Simulation summary

When Rh_Hf in m-HfO2 (charge +2, spin 3/2, about C1 symmetry, nucleus: Rh with 6 O at 1.85 to 2.13 Å, part of the defect and with the most spin) is calculated with DFT-HSE06 (remark: transition-metal guests' couplings missed their lab check; a lower, rearranged state exists; the orbital term is left out, and may be large), the Fermi contact hyperfine coupling of ¹⁰³Rh is 26.5 MHz and the anisotropic ¹⁰³Rh hyperfine constant b (A∥ = a + 2b) is -6.95 MHz. We ran DFT-HSE06 on interstitial Rh in α-Al2O3 (R-3c) (charge 0, spin 1/2, about C1 symmetry, nucleus: Rh with 5 O at 2.03 to 2.41 Å and 1 Al at 2.16 Å, part of the defect and with the most spin) (remark: transition-metal guests' couplings missed their lab check; the orbital term is left out, and may be large) and found that its Fermi contact hyperfine coupling of ¹⁰³Rh is 102 MHz and its anisotropic ¹⁰³Rh hyperfine constant b (A∥ = a + 2b) is 25.3 MHz.